DFT results

Compound & Symmetry & Functional & Calculated bandgap [eV] \\
\hline
Ca$_{2}$YSbO$_{6}$ & No. 225 & DD-RSH-CAM & 6.29 \\